First-principles data

Within PBEsol+D3, Rb$_4$Cl$_3$F (Pm-3m, No. 221) (remark: doubtful: the cell and its end members may not have kept one structure) is found to have an energy of mixing from RbCl and RbF in the Fm-3m structure of 70.84 meV/atom.